Computed values

DFT-r2SCAN run on Zr11Rh4B25 in P-3m1, #164 finished: magnetization M = 0.00 Bohr magnetons per atom
r²SCANh run on Cu23ZnAs7PoS32 in Cm, #8 (remark: with spin-orbit coupling) finished: energy above the convex hull of competing phases = 28 meV atom⁻¹